Simulation summary

Y5As4Se in Immm was studied in r²SCAN, where its interband ε2 (0.5 eV) equals 5.1, its interband ε2 (0.75 eV) equals 1.1, its interband ε2 (1 eV) equals 0.51, its interband ε2 (1.25 eV) equals 0.36, its interband ε2 (1.5 eV) equals 0.83 and its interband ε2 (2 eV) equals 5.8. Zn4PtCa2Ge3 in #115 was studied in r²SCAN, where its interband ε2 (0.5 eV) equals 43, its interband ε2 (0.75 eV) equals 31, its interband ε2 (1 eV) equals 22, its interband ε2 (1.25 eV) equals 13, its interband ε2 (1.5 eV) equals 14 and its interband ε2 (2 eV) equals 20. YIrPtSi2 in P4/nmm was studied in r²SCAN, where its interband ε2 (0.5 eV) equals 33, its interband ε2 (0.75 eV) equals 31, its interband ε2 (1 eV) equals 28, its interband ε2 (1.25 eV) equals 23, its interband ε2 (1.5 eV) equals 14 and its interband ε2 (2 eV) equals 14. Within r²SCAN, Zr6O2N in #58 is found to have an interband ε2 (0.5 eV) of 32, an interband ε2 (0.75 eV) of 26, an interband ε2 (1 eV) of 25, an interband ε2 (1.25 eV) of 23, an interband ε2 (1.5 eV) of 19 and an interband ε2 (2 eV) of 17. Within r2SCAN+rVV10, La3SbAs2 in #71 is found to have an interband ε2 (0.5 eV) of 9.1, an interband ε2 (0.75 eV) of 10, an interband ε2 (1 eV) of 9.9, an interband ε2 (1.25 eV) of 9.5, an interband ε2 (1.5 eV) of 9.6 and an interband ε2 (2 eV) of 8.6. Within r²SCAN, Nb3Ti2Si4 in #14 is found to have an interband ε2 (0.5 eV) of 70, an interband ε2 (0.75 eV) of 52, an interband ε2 (1 eV) of 38, an interband ε2 (1.25 eV) of 30, an interband ε2 (1.5 eV) of 25 and an interband ε2 (2 eV) of 19. ZnSc2Si2 in #127 was studied in r²SCAN, where its interband ε2 (0.5 eV) equals 53, its interband ε2 (0.75 eV) equals 39, its interband ε2 (1 eV) equals 32, its interband ε2 (1.25 eV) equals 26, its interband ε2 (1.5 eV) equals 20 and its interband ε2 (2 eV) equals 17. Within r²SCAN, SnNb4B3 in #194 is found to have an interband ε2 (3 eV) of 19 and an interband ε2 (5 eV) of 13. Ta5Ru4Rh in P4/mmm was studied in r²SCAN, where its interband ε2 (3 eV) equals 25 and its interband ε2 (5 eV) equals 15. IrV2Ti2 in #139 was studied in r²SCAN, where its interband ε2 (0.5 eV) equals 77, its interband ε2 (0.75 eV) equals 61, its interband ε2 (1 eV) equals 48, its interband ε2 (1.25 eV) equals 42, its interband ε2 (1.5 eV) equals 35 and its interband ε2 (2 eV) equals 27. Within r²SCAN, Pt3Pd4P2 in #2 is found to have an interband ε2 (3 eV) of 12 and an interband ε2 (5 eV) of 7.6. Sn2Ag2Ba in #139 was studied in r²SCAN, where its interband ε2 (0.5 eV) equals 17, its interband ε2 (0.75 eV) equals 10, its interband ε2 (1 eV) equals 10, its interband ε2 (1.25 eV) equals 8.1, its interband ε2 (1.5 eV) equals 7.8 and its interband ε2 (2 eV) equals 13. AuCuV2 in #99 was studied in r²SCAN, where its interband ε2 (0.5 eV) equals 40, its interband ε2 (0.75 eV) equals 39, its interband ε2 (1 eV) equals 31, its interband ε2 (1.25 eV) equals 24, its interband ε2 (1.5 eV) equals 30 and its interband ε2 (2 eV) equals 33. Within r²SCAN, InRh3Hf2 in #123 is found to have an interband ε2 (3 eV) of 14 and an interband ε2 (5 eV) of 14. Within r²SCAN, Ir5La7 in #12 is found to have an interband ε2 (3 eV) of 16 and an interband ε2 (5 eV) of 9.0. Within r²SCAN, La2RhSn2 in C2/m is found to have an interband ε2 (3 eV) of 12 and an interband ε2 (5 eV) of 8.2. V3Ti3N in #227 was studied in r²SCAN, where its interband ε2 (0.5 eV) equals 104, its interband ε2 (0.75 eV) equals 69, its interband ε2 (1 eV) equals 52, its interband ε2 (1.25 eV) equals 30, its interband ε2 (1.5 eV) equals 28 and its interband ε2 (2 eV) equals 32. Within r²SCAN, In3PdSr2 in #194 is found to have an interband ε2 (3 eV) of 10 and an interband ε2 (5 eV) of 5.4. PtTa4C2 in #63 was studied in r²SCAN, where its interband ε2 (3 eV) equals 13 and its interband ε2 (5 eV) equals 12. Within r²SCAN, Sn2AuPd4Ca in #166 is found to have an interband ε2 (3 eV) of 11 and an interband ε2 (5 eV) of 6.5. AlZnAg6 in #123 was studied in r²SCAN, where its interband ε2 (0.5 eV) equals 97, its interband ε2 (0.75 eV) equals 28, its interband ε2 (1 eV) equals 11, its interband ε2 (1.25 eV) equals 6.1, its interband ε2 (1.5 eV) equals 4.0 and its interband ε2 (2 eV) equals 7.9. YTiGe3 in P63/mmc was studied in r²SCAN, where its interband ε2 (3 eV) equals 21 and its interband ε2 (5 eV) equals 11. Within r²SCAN, Ga2RhMg in #63 is found to have an interband ε2 (0.5 eV) of 33, an interband ε2 (0.75 eV) of 33, an interband ε2 (1 eV) of 25, an interband ε2 (1.25 eV) of 24, an interband ε2 (1.5 eV) of 20 and an interband ε2 (2 eV) of 16. Within r²SCAN, Sr5In2 in Ibam is found to have an interband ε2 (0.5 eV) of 30, an interband ε2 (0.75 eV) of 31, an interband ε2 (1 eV) of 28, an interband ε2 (1.25 eV) of 24, an interband ε2 (1.5 eV) of 28 and an interband ε2 (2 eV) of 14. Within r²SCAN, AlCu3Ti2 in #194 is found to have an interband ε2 (0.5 eV) of 71, an interband ε2 (0.75 eV) of 59, an interband ε2 (1 eV) of 42, an interband ε2 (1.25 eV) of 33, an interband ε2 (1.5 eV) of 25 and an interband ε2 (2 eV) of 18. GaPdSrBa in #160 was studied in r2SCAN+rVV10, where its interband ε2 (0.5 eV) equals 46, its interband ε2 (0.75 eV) equals 31, its interband ε2 (1 eV) equals 29, its interband ε2 (1.25 eV) equals 24, its interband ε2 (1.5 eV) equals 17 and its interband ε2 (2 eV) equals 8.2. Within r²SCAN, InZr2Hf in #123 is found to have an interband ε2 (3 eV) of 14 and an interband ε2 (5 eV) of 6.3. Within r²SCAN, Bi2RhSc6 in #189 is found to have an interband ε2 (0.5 eV) of 45, an interband ε2 (0.75 eV) of 33, an interband ε2 (1 eV) of 30, an interband ε2 (1.25 eV) of 26, an interband ε2 (1.5 eV) of 18 and an interband ε2 (2 eV) of 12. Ca2Pd3CuAl4 in P-4m2 was studied in r²SCAN, where its interband ε2 (3 eV) equals 3.8 and its interband ε2 (5 eV) equals 5.7. GaCo6Fe in #187 was studied in r²SCAN, where its interband ε2 (0.5 eV) equals 132, its interband ε2 (0.75 eV) equals 68, its interband ε2 (1 eV) equals 42, its interband ε2 (1.25 eV) equals 29, its interband ε2 (1.5 eV) equals 27 and its interband ε2 (2 eV) equals 25. Within r²SCAN, Zn5ZrMg4 in #123 is found to have an interband ε2 (3 eV) of 12 and an interband ε2 (5 eV) of 2.6. Ga3Pd2Sr4 in #12 was studied in r²SCAN, where its interband ε2 (0.5 eV) equals 76, its interband ε2 (0.75 eV) equals 47, its interband ε2 (1 eV) equals 31, its interband ε2 (1.25 eV) equals 22, its interband ε2 (1.5 eV) equals 20 and its interband ε2 (2 eV) equals 11.